First-principles data

We ran rev-vdW-DF2//r²SCAN+rVV10 on TiO2-ended tetragonal SrTiO3(001) after HCl adsorption at 2.5 per nm² on the bare surface (periodic surface cell, 1.21 nm² in area) and found that its vacuum level shift relative to the unmodified surface, referenced to the electrostatic potential deep in the slab is 1.19 eV. We ran RPBE//r²SCAN+rVV10 on the otherwise clean, siloxane-terminated (0001) surface of α-quartz SiO2 at an adsorbed HCl coverage of 3.5 nm⁻² (periodic surface cell, 1.44 nm² in area) (remark: a rebuilt layer, which a real surface needn't reach) and found that its vacuum level shift relative to the unmodified surface, referenced to the electrostatic potential deep in the slab is -0.52 eV.